First-principles data

adsorbate-free monoclinic HfO2(-111), one impact of a neutral 25 eV Ar atom, incident at 90° to the surface plane, undeflected path 0.83 Å from O and 1.46 Å from Hf, respectively 1.0 and 1.5 Å beneath the highest host atom, depth positive below that atom, target temperature 0 K | r²SCAN molecular dynamics (remark: one trajectory, not a mean) | increase in potential energy at t = 207.8 fs: 12.24 eV
Si(100)-(2×1) with F-saturated dimers (1 F on each dimer Si), recoil ejection of F from the surface, single recoil event of 6.914 eV, outermost F knocked outward at 0° to the surface normal, 1 F-Si bond to the substrate, 1.18 nm² supercell at 0 K | r²SCAN molecular dynamics | increase in potential energy at t = 6.73 fs: 1.66 eV | increase in potential energy at t = 14.89 fs: 3.40 eV | increase in potential energy at t = 25.39 fs: 4.63 eV | increase in potential energy at t = 36.52 fs: 5.37 eV | increase in potential energy at t = 52.98 fs: 5.86 eV | increase in potential energy at t = 72.05 fs: 5.93 eV
bare Cu(111) slab, recoil ejection of Cu from the surface, recoil atom: outermost Cu, Cu–Cu bonds to surface: 9, direction: outward normal, recoil energy: 5.187 eV, cell area: 0.66 nm², temperature: 0 K, trajectories: 1 | r²SCAN molecular dynamics (remark: may be off, as the trajectory didn't conserve energy well) | increase in potential energy at t = 14.41 fs: 0.39 eV | increase in potential energy at t = 26.34 fs: 0.91 eV | increase in potential energy at t = 41.77 fs: 1.70 eV | increase in potential energy at t = 59.2 fs: 2.59 eV | increase in potential energy at t = 76.1 fs: 3.30 eV | increase in potential energy at t = 100.71 fs: 3.99 eV
bare Pt(111) slab, one impact of a neutral 6.8 eV Xe atom, incidence angle 45° from the surface normal, impact parameters 0.70 and 1.57 Å to two top-layer Pt atoms, slab at 0 K, depth measured from the topmost host atom, positive inward | r²SCAN molecular dynamics (remark: one trajectory, not a mean) | increase in potential energy at t = 129.4 fs: 3.39 eV | increase in potential energy at t = 141.4 fs: 2.79 eV | increase in potential energy at t = 201 fs: 1.98 eV | increase in potential energy at t = 230.1 fs: 2.21 eV | increase in potential energy at t = 259.1 fs: 2.17 eV | increase in potential energy at t = 317.6 fs: 1.72 eV